Calculated properties

Formula & Space group & Theory & Result \\
\hline
WMoO$_{5}$ & P-1 & r2SCAN+rVV10 & magnetic moment per atom 0.00 Bohr magnetons per atom \\
Ba$_{3}$WInP$_{4}$ & P2$_{1}$/c & DFT-r2SCAN & cell volume per atom 30.1 Å^3/atom \\